Formula	Symmetry	Case	Functional	Remark	Result
Mn_5 on TiN(111):F, with F in all sites of the next N layer	-	most stable cluster geometry obtained, surface reaction not included	r²SCAN+rVV10	this method missed its lab check; a larger cell may hold a lower, longer shape; rests on an intact structure that is metastable against reacting with the surface; an idealized termination	average adatom–adatom binding energy per atom of the cluster, isolated-adatom reference (positive = attractive) 1.32 eV; per-atom atomization energy of the supported cluster, to free atoms and the bare surface 1.47 eV; energy cost of dividing into two surface-bound clusters with 3 and 2 atoms 2.68 eV
pristine cobalt (0001) substrate	-	N atom (bonded to 3 C, and to Co of the surface) of intact adsorbed NEt3, adsorption density 1.19 nm⁻²	r²SCAN on r²SCAN+rVV10 geometries	-	N Bader charge (ground state) -1.06 e
thermal-mode ALD Ni on Ni(111) (precursor: NiCl2, co-reactant: HCOOH)	-	doses: 10 Pa for 2 s then 100 Pa for 10 s, with 5 s purges	a mean-field microkinetic model on r²SCAN+rVV10//rev-vdW-DF2 (worse than guessing on published processes)	this model missed its lab check; growth may be false or begin too cold, as the functionals may put it too far downhill; self-limited growth	net Ni atom uptake per ALD cycle at 400 °C 3.1 atoms/nm²
diamond cubic silicon	-	Mn interstitial next to a substitutional Au impurity, overall spin moment 3 μB when the defect charge is +1, 4 μB when it is 0	HISS	may be a broken-symmetry spin state; such barriers missed their lab check, and real ones can be far lower	electron capture barrier from Marcus theory (initial charge state +1) 1.14 eV; Marcus barrier for hole capture in charge state 0 0.56 eV
amorphous In-Zn oxide (In:Zn = 1:5)	-	H atom (of a hydroxyl; nearest O at 0.986 and 1.80 Å; its O has Zn at 2.02 Å (which has 4 O), In at 2.21 Å (6 O), In at 2.42 Å (5 O)) at interstitial H (charge -1; as a hydroxyl; nearest metals Zn at 2.5 Å, Zn at 2.5 Å, Zn at 2.6 Å, Zn at 2.7 Å and In at 2.9 Å)	r2SCAN	such values missed their lab check, which had only other elements; a learned potential made the glass; it may ionize in a larger cell; metals trap two of the electrons, and in HSE06 such forms are almost never as stable as charge +1; includes a lasting rearrangement of the glass	²H C_Q 0.232 MHz; EFG tensor asymmetry 0.03
short-circuited TiN(111)/Pca2_1-HfO2(001)/TiN(111) heterostructure with each electrode terminated by its Ti plane	-	8 cation planes thick, rock-salt TiN strained to fit the film, abrupt single-domain model, polarization counted from cubic fluorite, with 1/2 O removed and 1/2 F added for each outermost cation at its top interface	TASK on r²SCAN+rVV10 geometries	not checked against measurements	difference in electron barrier height averaged over both contacts (upward minus downward polarisation) -0.32 eV
interstitial O in a-InGaZnO4 at a reduced density of 5.53 g/cm³	-	site hosting a peroxide anion at net defect charge 0, cation–O distances 1.94 Å (Ga) and 2.19 Å (In) for one atom, 2.02 Å (Ga) and 2.14 Å (In) for the other	r2SCAN	a learned potential made the glass; not checked against measurements, and a related check on crystals missed; one site in one model	transition level (0/2-) above Ev 0.29 eV
amorphous In-Ga-O with In:Ga = 1:2	-	Ga atom (bonded to 4 O; to 5 O without the defect; 2.13 Å from the defect) at an O vacancy (charge +2; the missing O was bonded to 3 Ga; nearest metals Ga at 2.0 Å, Ga at 2.1 Å, Ga at 2.2 Å, In at 3.2 Å and Ga at 3.7 Å)	r2SCAN	not checked against measurements; a learned potential made the glass; includes a lasting rearrangement of the glass; without the cell's charged background, about 0.2 eV higher per unit of positive charge; with the core hole its sign may differ	initial-state Ga 1s core-level binding energy shift relative to the Ga average in the defect-free film 0.47 eV; ΔEB(Ga 1s, initial state) with respect to the same site in the defect-free cell 0.60 eV
4H-silicon carbide	-	vanadium dopant on a Si site next to a Si-on-C antisite defect, 4H polytype, charge +2, spin 1/2, on the hexagonal site of C and the hexagonal site of Si, about Cs symmetry, nucleus: V with 4 C at 2.14 to 2.39 Å and 6 Si at 2.17 to 2.64 Å, part of the defect and with the most spin	r²SCAN on HSE06 geometries	not checked against measurements	CQ(⁵¹V) -5.32 MHz
amorphous In-Ga oxide (In:Ga = 1:1)	-	In atom (bonded to 5 O at 2.03 to 2.32 Å) (the higher in coupling of 2 such), defect-free, quenched sample 7	HSE06 on r²SCAN geometries	such values missed their lab check, which had only other elements; a learned potential made the glass	¹¹⁵In NMR quadrupolar coupling parameter C_Q 175 MHz
Ge(100)-(2×1), with one OH and one H on each dimer, and every OH on the same side of the row, after replacing 2.3 OH per nm² by Cl	-	removal of one surface atom as GeCl2(g), 1.28 nm² cell	HSE06//r²SCAN+rVV10	not checked against measurements; an upper bound	E_removal (easiest site found, any ligands from the surface) 3.46 eV
monoclinic gallium oxide	-	interstitial O next to an In dopant on a Ga site, charge -2, on the O site with 3 Ga at 1.84 to 1.94 Å and the Ga site with 6 O at 1.94 to 2.07 Å, atom: In with 7 O at 2.12 to 2.28 Å, part of the defect	HSE06 ΔSCF on r²SCAN geometries	such values missed their lab check, which had only other elements	In 3d binding energy minus that of indium substituting for gallium in charge state 0 -0.88 eV
F-adsorbed HfN(100) (θ = 14.7 F/nm², initially adsorbate-free surface)	-	surface unit cell of 0.81 nm²	r²SCAN+rVV10	a rebuilt layer, which a real surface needn't reach; r2SCAN+rVV10's magnetism here may be an artefact	Φ 5.76 eV; shift in work function (ΔΦ) caused by the surface modification 3.31 eV
dissociation of adsorbed MoOCl4 into adsorbed MoOCl3 and Cl on Si-precovered Mo(321) (5.4 Si atoms per nm²)	-	1.11 nm² surface supercell	harmonic transition-state theory on optB88-vdW//rev-vdW-DF2	the same calculation in rev-vdW-DF2 missed its lab check on clean surfaces' barriers; may be too fast, as any rise to the separated fragments isn't counted; further bonds break past the saddle	reactive sticking coefficient at 300 °C (log10) 0.0
a free-standing (0001) film of 6 cation layers cut from wurtzite (P63mc) ZnO	-	2×2 cell, with 4 × (NH2⁻ added on the positive face and H⁺ added on the negative face) per 36 Å² cell	r²SCAN+rVV10	not checked against measurements; includes the effect of the field from its faces' net charge	surface excess energy per unit area relative to the parent crystal and gaseous NH3 at 0 K, averaged over both sides 1.132 J/m²; E − E(bulk P63mc wurtzite + free NH3) at 0 K 212.9 meV per cation
amorphous mixed oxide of indium, gallium and zinc in the atomic proportions 3:2:1	-	O atom (bonded to 3 In and 1 Ga; 3.98 Å from the defect) at an O vacancy with one H 6.8 Å away (charge +1; as H on metal; the missing O was bonded to 2 In, 1 Ga and 1 Zn; the metals nearest to the vacant site are Zn at 1.9 Å, In at 1.9 Å, Ga at 2.3 Å, In at 2.5 Å and In at 3.4 Å)	LAK on r²SCAN geometries	such values missed their lab check; a learned potential made the glass; includes a lasting rearrangement of the glass	NQCC C_Q for ¹⁷O 1.93 MHz
adsorbate-free Cu2O(111)	-	etch step *Cu + *OH + HCl(g) → *Cu-Cl + H2O(g) (HCl turning OH into H2O; once the site has reacted with 1 HCl), 1.24 nm² supercell	r²SCAN+rVV10	other bonds change too; the surface is metastable, as it has a lower form	highest occupied energy level of the slab relative to vacuum after the reaction step and removal of any gaseous product -5.40 eV; bottom of the slab's unoccupied states relative to vacuum at the end of the step, with any evolved gas removed -5.09 eV; change in outward dipole moment per cell after the reaction step and removal of any gaseous product, relative to the surface before the step -0.14 e Å
amorphous mixed oxide of indium, gallium and zinc in the atomic proportions 1:1:4	-	O atom (bonded to 2 In and 1 Zn; 3.01 Å from the defect) at an O vacancy with one H 3.0 Å away (charge -1; as H on metal; the missing O was bonded to 1 In and 2 Zn; the metals nearest to the vacant site are In at 1.5 Å, Zn at 1.7 Å, Zn at 2.6 Å, Ga at 3.1 Å and Zn at 3.1 Å)	HSE06 on r²SCAN geometries	such values missed their lab check; a learned potential made the glass; metals trap two of the electrons, and in HSE06 such forms are almost never as stable as charge +1	NQCC C_Q for ¹⁷O 5.29 MHz
Ni2Al3	P-3m1	Ga on Ni's site	PBEsol on r²SCAN geometries	not checked against measurements	dissolution energy of Ga with elemental bulk Ga and Ni as reference states 1.55 eV
R3m InGaZnO4 with Si substituted for 4% of the Zn atoms (4.9×10²⁰ cm⁻³)	-	layered host with Ga and Zn in separate planes, neutral periodic dopants, undoped r2SCAN lattice kept, Wyckoff site symmetry m	r2SCAN	not checked against measurements	fractional change in the c lattice constant if the supercell were relaxed 0.253 %; in-plane lattice strain (⊥ c) on relaxing the cell 0.013 %; solute lattice expansion coefficient (linear strain per solute number density) 1.89 Å3; calculated bandgap variation arising from impurity-induced lattice strain alone -0.015 eV
rutile-phase TiO2 containing 2 Al and 1 Mo in place of Ti atoms per 16 formula units	-	stress-free monoclinic cell (Cm), most stable ordering examined, axes of the rutile prototype with a ≤ b, constant-strain values for one domain at 0 K	PBEsol	the same calculation in r2SCAN+rVV10 missed its lab check; functionals disagree on whether it's polar; the cell is polar, so this may be a frozen ferroelectric's response; undoped rutile TiO2 comes out much too soft	lowest principal value of the static dielectric constant κ 192; second-largest principal static dielectric constant 247; largest principal static dielectric constant 316
amorphous In-Zn-O with In:Zn = 1:2	-	O atom (bonded to 1 In and 4 Zn; to 1 In and 3 Zn without the defect; 2.89 Å from the defect) at an O vacancy holding one H (charge +1; as H on metal; the missing O was bonded to 1 In and 3 Zn; nearest metals Zn at 1.9 Å, Zn at 2.0 Å, In at 2.3 Å, Zn at 2.6 Å and Zn at 3.4 Å)	r2SCAN	such values missed their lab check; a learned potential made the glass	NQCC C_Q for ¹⁷O -2.18 MHz; EFG tensor asymmetry 0.45
amorphous mixed oxide of indium, gallium and zinc in the atomic proportions 2:1:1	-	O atom (bonded to 3 In and 1 Ga at 1.82 to 2.53 Å), non-defective cell, melt-quench realization 8	r2SCAN	such values missed their lab check; a learned potential made the glass	NQCC C_Q for ¹⁷O -4.43 MHz; EFG tensor asymmetry 0.72
m-zirconia	-	N dopant on an O site, O site surrounded by 3 Zr atoms averaging 2.09 Å away, m_tot(q = +3) = 0 μB, m_tot(q = +2) = 1 μB, q = +2 not in its ground-state configuration	HSE06	one charge is never the lowest (negative U); the spin is unsure; a lower electronic state was found; from an extrapolated curve; such values missed their lab check	E(q = +2, Req of q = +3) − E(q = +2, Req of q = +2) 4.16 eV